Calculated properties

With r²SCAN+rVV10, we obtain for HfO2 (polar orthorhombic, No. 29) doped with Al and W on 6.25% and 3.12% of the cation sites respectively (fully relaxed, single Hf29Al2WO64 SQS) (remark: not checked against measurements; uncertain, as one strain is very soft) an arithmetic mean of the Voigt and Reuss bulk moduli of 202 GPa and a shear modulus (Voigt–Reuss–Hill average) of 110 GPa.